Computed values

compound & space group & theory & result \\
\hline
rhombohedral Na1 O9 Rb1 Si4 & R3 & r²SCAN & ρ 2.57 g/cc; energy relative to the most stable decomposition products 38 meV per atom; cohesive energy 5.87 eV/atom \\
rhombohedral Ca3 O12 Ti5 & R-3c & r²SCAN+U & B0 123 GPa \\
Ti2Bi & I4/mmm & r²SCAN+rVV10 & ρ 8.07 g/cc; energy relative to the most stable decomposition products 16 meV per atom; cohesive energy 4.37 eV/atom; electronic DOS g(EF) 0.88 per eV per atom \\
HgPtS2 & P21/c & HSE06 & theoretical band-gap energy 2.05 eV \\